DFT (r2SCAN) run on amorphous In-Ga-O with In:Ga = 2:1, Ga atom (bonded to 5 O; 2.74 Å from the defect) at interstitial H (charge +1; as a hydroxyl; nearest metals In at 2.5 Å, In at 2.7 Å, Ga at 2.7 Å, In at 2.7 Å and In at 2.9 Å) (remark: such values missed their lab check; a learned potential made the glass) finished: nuclear quadrupole coupling constant C_Q of ⁷¹Ga = -11.4 MHz, EFG asymmetry parameter η = 0.30
DFT (r2SCAN) run on H interstitial in amorphous In-Sn-O (In:Sn = 9:1), simulation cell of 153 atoms, sample ID 3 (remark: a learned potential made the glass; not checked against measurements) finished: site-averaged energy over all O sites above the lowest-energy form found, q = +1 = 0.75 eV, σE over all O sites, q = +1 = 0.40 eV
r2SCAN+rVV10 run on As-for-Si substitution at the commensurate interface of tetragonal MoSi2(110) with two-layer graphene, energetically most stable site, solute density 1 per 0.71 nm², commensurate at 4:13 surface cells, rotated through 13.9°, graphene lattice strained by 2.1% and 1.8% (remark: an idealized interface, with no sites tried inside the graphene) finished: shortest As-Si distance from the solute = 2.59 angstrom, shortest As-Mo distance from the solute = 2.62 angstrom, shortest As-C distance from the solute = 3.13 angstrom, Bader charge of the As solute = -0.47 e, As solute Voronoi volume = 17.4 Å3
rev-vdW-DF2 run on hydroxylated α-cristobalite SiO2(101) (single silanols, 4.9 OH/nm²), band of the O-H stretch of weakly hydrogen-bonded OH bonded to Si (the higher in wavenumber of 2 such; 2 modes per cell) at the reacting site before the step O-SiMe3* + Al2Me6 → O-Al2Me5* + SiMe4 (earlier: SiMe3(NMe2) binds at O-H and loses NMe2 as HNMe2), simulation cell of 1.6 nm² finished: bond length averaged over the stretching bonds = 0.977 angstrom
RPBE run on Co (P63/mmc), under a constant hydrostatic tension of 2 GPa, in tension along [0001], other stresses relaxed, stress and strain counted from the hydrostatic state finished: true axial stress σt under 1% tensile strain = 3.03 GPa, true axial stress σt under 2.5% tensile strain = 7.27 GPa, true axial stress σt under 5% tensile strain = 13.3 GPa, true axial stress σt under 7.5% tensile strain = 18.2 GPa, true axial stress σt under 10% tensile strain = 22.3 GPa
BEEF-vdW on rev-vdW-DF2 geometries run on OH/NH-terminated β-Si3N4(0001) (6.0 and 6.0 nm⁻², respectively), ordered monolayer of the silanetriol C11H24O3Si (O-H* + R-Si(OH)3 → O-Si(OH)2R* + H2O, R = undec-10-enyl), 1-molecule cell, 2 molecules/nm² (remark: not checked against measurements; the silanes aren't cross-linked; the uncoated surface has a lower, rebuilt form) finished: ΔE_rxn per molecule (vs uncoated surface + gas, negative if favourable) = -1.28 eV
TASK on r2SCAN geometries run on Sn-doped GaAs (F-43m, 6.9×10²⁰ cm⁻³, 3.12% of As sites substituted), neutral dopants on a regular lattice, r2SCAN cell of the dopant-free crystal, SOC off (remark: not checked against measurements) finished: free holes per dopant = 1
harmonic transition-state theory on RPBE//rev-vdW-DF2 run on CH2CHCH2* → CH2CHCH* + H* on the Al-terminated Ni2Al3(10-11) surface finished: log10 of the forward rate constant in s⁻¹ at 200 °C = 1.0, log10 of the forward rate constant in s⁻¹ at 300 °C = 3.2, log10 of the forward rate constant in s⁻¹ at 400 °C = 4.8, log10 of the reverse rate coefficient in s⁻¹ per surface site at 300 °C, for unit coverages of the reacting species = 3.3
rev-vdW-DF2 run on solid Er(C9H15O2)3(bipy) (C9H15O2 has SMILES CC(C)C(=O)C=C([O-])C(C)C), molecular crystal, space group P-1, 4 formula units per primitive cell finished: mean Er–O bond distance = 2.296 angstrom, mean Er–N bond distance = 2.545 angstrom, nearest O–H distance between neighboring molecules = 2.33 angstrom, nearest C–H distance between neighboring molecules = 2.63 angstrom, minimum intermolecular H–H distance = 2.15 angstrom, nearest Er–C distance between neighboring molecules = 4.20 angstrom
DFT (r2SCAN) run on SiO2 on Si(001) (model 3), Si dangling bond (backed by three Si, a centre of the Pb family) near the interface, 0.9 Å into the Si from interface 1, total charge 0, reaction: Si-H + HF → Si-F + H2 (remark: one path at one site in one model; the products have a lower arrangement; only H's modes are counted; not checked against measurements) finished: zero-point energy of the transition state minus that of the reactant state, with hydrogen = -0.128 eV, change in forward barrier height due to zero-point energy, deuterated = -0.091 eV, zero-point shift of the backward barrier, protium = -0.016 eV, change in reverse barrier height due to zero-point energy, D case = -0.011 eV, ΔZPE of reaction for H = -0.113 eV, ZPE correction to ΔE_rxn with D in place of H = -0.080 eV
DFT (r2SCAN) run on α-Ga2O3 (R-3c) with Sb at 3.12% of the Ga positions and a dopant density of 1.3 × 10²¹ /cm³, neutral dopants on a regular lattice, r2SCAN cell of the dopant-free crystal, SOC off (remark: not checked against measurements; the conduction band edge is ill-defined) finished: E(lowest split CBM level, doped) − E_CBM(undoped) = -1.177 eV, fraction of conduction-band-edge spectral weight in the lowest of the split levels = 35 %, energy shift on doping of the second-lowest component of the split conduction band minimum = 0.423 eV, spectral weight carried by the second-lowest level arising from the conduction-band-edge splitting = 64 %
PBEsol on r2SCAN geometries run on ZrSi2 (Cmcm), Al on Si's site, the lowest of the inequivalent sites (remark: not checked against measurements) finished: solution energy of Al relative to bulk Al and bulk Si = 0.07 eV
HSE06 ΔSCF on r2SCAN+rVV10 geometries run on bare (-111) surface of monoclinic HfO2, surface Hf atom (bonded to 6 O, and to Cl of the adsorbate; 1.3 Å below the adsorbate-free surface's top heavy atom; one of 4 alike) beside reacted GeCl4 (split into Cl3Ge (on Hf and O) and Cl (on Hf)), at a coverage of 0.76/nm² (remark: its lab check passed, but had no case like this; its calibration, in a metal, may not carry over; other products may be lower; less sure for a transition metal in a compound) finished: binding energy Eb of the hafnium 4f7/2 level with respect to the vacuum level of the surface without adsorbates (calibrated to one measured line) = 21.66 eV
DFT (r2SCAN) run on Al-doped InP (F-43m, 3.1×10²⁰ cm⁻³, 1.56% of In sites substituted), periodic dopant array, charge state q = 0, cell fixed to the undoped r2SCAN+rVV10 lattice, no SOC (remark: not checked against measurements) finished: number of free carriers each dopant contributes to the host bands = 0.00
rev-vdW-DF2 run on bare Ru(0001), band of the symmetric W-F stretch of F bonded to Ru and W (one mode per cell) at the reacting site before the step WF4* → WF3* + F* (earlier: WF6 dissociates at its bond to F, then the fragment gives F to the face), 1.0 nm² cell finished: bond length averaged over the stretching bonds = 1.949 angstrom
DFT (r2SCAN) run on substitutional N on an O site with added H near the amorphous SiO2/amorphous InGaZnO4 interface, 6.3 Å from interface 2 on the amorphous InGaZnO4 side (remark: one site in one model; the glass itself may hold the carrier; an unsure charge correction; the same calculation in HSE06 missed its lab check) finished: (+2/0) charge transition level above the VBM of amorphous InGaZnO4 = 1.07 eV
r2SCAN ΔSCF on r2SCAN+rVV10 geometries run on (0001)-oriented α-Al2O3 with its surface hydroxylated to 15.3 bridging OH per nm², N atom (in a molecule with no bond to the surface; bonded to C and W; one of 2 alike) of intact adsorbed W(NtBu)2(NMe2)2, at a coverage of 0.73/nm² (remark: its lab check passed, but had no case like this) finished: binding energy Eb of the nitrogen 1s level with respect to the vacuum level of the surface without adsorbates (calibrated to one measured line) = 401.44 eV
DFT-PBEsol run on (10-10) surface of AlN with one NH2 group bonded to each outermost aluminum and one hydrogen atom to each outermost nitrogen, band of the Al-N stretch of NH2 bonded to Al and Hf (one mode per cell) at the reacting site before the step N-H* + N-Hf(NH2)3* → (N)2Hf(NH2)2* + NH3 (earlier: HfCl4 binds at N-H and loses Cl as HCl, then NH3 replaces the grafted group's Cl with NH2, releasing HCl (three times)), simulation cell of 0.9 nm² (remark: not checked against measurements; another conformer than in r2SCAN+rVV10; rough, from few k-points) finished: infrared band strength per cell, summed over the two in-plane axes = 19 km/mol
rev-vdW-DF2 run on clean GaAs(110), band of the antisymmetric Mo-O stretch of O bonded to Ga and Mo (one mode per cell) at the reacting site after the step MoO2Cl2 → MoO2Cl* + Cl*, simulation cell of 1.4 nm² (remark: the product may have lower forms) finished: harmonic vibrational frequency = 816 1/cm
HSE06 on r2SCAN geometries run on Sb-doped Zn2SnO4 (P4122), 6.25% Sb_Zn, 1.5×10²¹ cm⁻³, neutral dopant in a periodic supercell, site coordinated by 4 O, undoped r2SCAN lattice parameters, site symmetry 2, without SOC (remark: not checked against measurements) finished: centroid of the Sb p resonance in the conduction band relative to E_VBM = 6.11 eV, bottom of the Sb p level in the conduction band (above the valence band edge) = 5.77 eV, highest energy of the Sb p-derived level in the conduction band, above the VBM = 6.58 eV, filling of the Sb p level in the conduction band = 0.0 %, share on Sb of the Sb p level in the conduction band = 38 %
r2SCAN + Landauer transport run on W-decorated Σ9 [1-10] (221) symmetrical tilt GB in CsCl-type NiAl (W on Al sites), areal solute density 4.06 atoms/nm² (remark: this method missed its lab check on pure metals' clean boundaries; a lower structure may exist; may not be converged) finished: solute-induced increase in specific grain boundary resistance = 0.42 fΩ m², specific resistance (resistance × area) = 1.54 fΩ m², mean probability of electron backscattering at the interface = 61.9 %, Landauer conductance per unit cross-sectional area = 0.4030 ×10¹⁵ S/m²
r2SCAN+rVV10 run on t-phase ZrO2 (space group P42/nmc) with 6.25 cation% Sr and 12.5 cation% Nb, zero external stress, random alloy modelled by one Zr26Nb4Sr2O64 SQS (remark: this method missed its lab check; the tetragonal cell is distorted, and is tetragonal only on average; linear only in small fields) finished: orientationally averaged static dielectric constant, clamped cell = 40.6, smallest eigenvalue of the static εr tensor at zero strain change = 19.6, second-largest principal static permittivity at constant strain = 47.9, ε_max^S (static, largest principal value) = 54.4
G0W0@ωB97X-D3(BJ)//ωB97X-D3(BJ) run on gaseous Ge(CH2SiMe3)Cl3, name: trichloro(trimethylsilylmethyl)germane finished: BE of occupied level 13 (levels counted from the highest, degeneracies grouped) = 16.1 eV, BE of occupied level 14 (levels counted from the highest, degeneracies grouped) = 17.7 eV
DFT (r2SCAN) run on TiSi2 (P6222), C40 structure, in shear on (0001) along [01-10], other stresses relaxed finished: strain perpendicular to the slip plane at a shear strain of 21% = -0.7 %, strain perpendicular to the slip plane at a shear strain of 23.5% = -0.7 %, strain perpendicular to the slip plane at a shear strain of 24.5% = -0.6 %, strain perpendicular to the slip plane at a shear strain of 25.4% = -0.7 %, strain perpendicular to the slip plane at a shear strain of 26.2% = -0.7 %, strain perpendicular to the slip plane at a shear strain of 28% = -0.7 %
transition-state theory on r2SCAN+rVV10 run on clean germanium (001) surface with a 2×1 reconstruction, reaction AsCl3(g) → AsCl2* + Cl* (dissociative adsorption; the two halves go to the two atoms of one dimer) at whichever two nearby dimer atoms give the lowest path (bare Ge and bare Ge), surface supercell of 2.56 nm² (remark: this method missed its lab check on barriers) finished: log10 r (r in s⁻¹ per free site), from the gas phase at 1 Torr and 500 °C = 4.4
r2SCAN on HSE06 geometries run on m-ZrO2, Ga atom occupying a Zr lattice site paired with a Ti atom occupying a Zr lattice site (GaZr–TiZr), charge 0, spin 1/2, about C1 symmetry, nucleus: Zr with 7 O at 2.05 to 2.23 Å, 2.15 Å from the atom with the most spin (remark: not checked against measurements; a lower, rearranged state exists) finished: e²qQ/h (⁹¹Zr) = -30.5 MHz
rev-vdW-DF2 run on bare wurtzite ZnO(10-10), ordered monolayer of the sulfonic acid C8H18O3S (R-SO3H → RSO3* + H*, R = octyl, H* on a surface anion), 2.39 molecules per nm², 2 per cell (remark: this kind of calculation missed its lab check; such changes were mostly too negative) finished: coating-induced work function change Δφ from the vacuum level shift under flat-band conditions = 0.25 eV
ωB97M-V/SMD//B3LYP-D4 run on H2O + Si(OH)3(CH2SiF3) reaction yielding Si(OH)3(CH3) + SiF3(OH) in water, non-ionized species at 1 mol·L⁻¹ in pure water, solvent not modeled explicitly (remark: checked against only a few measurements) finished: G(products) − G(reactants) at 25 °C = -83.7 kJ/mol, reaction electronic energy = -65.0 kJ/mol
DFT (r2SCAN) run on amorphous In-Ga-Zn oxide (In:Ga:Zn = 3:1:1), O atom (bonded to 2 In and 2 Zn; to 1 In and 2 Zn without the defect; 2.81 Å from the defect) at an O vacancy holding one H (charge +1; as H on metal; the missing O was bonded to 2 In and 2 Zn; nearest metals Zn at 1.5 Å, In at 2.2 Å, In at 2.3 Å, Zn at 2.3 Å and Zn at 3.4 Å) (remark: not checked against measurements; a learned potential made the glass; without the cell's charged background, about 0.2 eV higher per unit of positive charge; with the core hole its sign may differ) finished: O 1s BE shift (initial state only) vs. mean O BE of the defect-free film = 0.01 eV, defect-induced initial-state shift in the O 1s binding energy of the same atom = 0.18 eV
r2SCAN on HSE06 geometries run on β-Ga2O3 (#12), Zn atom occupying a Ga lattice site paired with a Li interstitial defect (Zn_Ga–Li_i), charge +1, spin 1/2, on the Ga site with 4 O at a mean 1.84 Å, about C1 symmetry, nucleus: Zn with 4 O at 1.85 to 2.02 Å and 1 Li at 2.27 Å, part of the defect, 1.92 Å from the atom with the most spin finished: ⁶⁷Zn quadrupolar coupling constant CQ = -25.7 MHz, local spin population from Voronoi analysis = 0.008 electrons
ωB97M-V/SMD//B3LYP-D4 with 12 explicit outer waters plus a DLPNO-CCSD(T) correction found without them run on [Zr(OH)4(H2O)2](aq) + C4H6O4 ⇌ [Zr(C4H4O4)(OH)2(H2O)2](aq) + 2 H2O, ligand, in any protonation state: succinate (remark: not checked against measurements, and ωB97M-V/SMD's mean absolute error on binding constants is 2.5 log units) finished: log K value for the reaction at 25 °C = 4.8
transition-state theory on PBEsol with r2SCAN+rVV10's prefactor run on adsorbed Co monomer on Au(111) stretched biaxially by 3% (remark: not checked against measurements; the prefactor is assumed, and may be tenfold off) finished: per-path rate constant for adatom exchange with a surface atom at 25 °C = 1e+07 s⁻¹, per-path rate constant for adatom exchange with a surface atom at 100 °C = 1.3e+08 s⁻¹, per-path rate constant for adatom exchange with a surface atom at 250 °C = 2.4e+09 s⁻¹, per-path rate constant for adatom exchange with a surface atom at 400 °C = 1.2e+10 s⁻¹